Compound, Space group, Method, Highest polar LO phonon frequency [cm⁻¹]
tetragonal LaYS2F2, P4mm, r2SCAN, 413
orthorhombic ordered InAs0.75P0.25, Pmm2, r²SCAN and r²SCAN+rVV10, 323